Calculated properties

a single Cu adatom on Ta(110) with Zr in a quarter of its top layer was studied in PBEsol (remark: not checked against measurements; the added element's arrangement is assumed), where its hopping diffusion barrier in the easiest direction equals 0.692 eV.